Calculated properties

DFT-HSE06 predicts that an intermetallic Ca3Co4Ga2(010) slab (space group #12) (4.1-Å-thick slab) has a density of states within about 0.2 eV of the Fermi level of 0.345 states/eV per atom, a spin polarisation near the Fermi level of 14.97 % and a largest spin moment on one atom of 2.008 μB.
DFT-HSE06 predicts that the (001) surface of yttrium germanide Y2Ge3 (space group #71) (12.5-Å-thick slab) has a density of states within about 0.2 eV of the Fermi level of 0.509 states/eV per atom.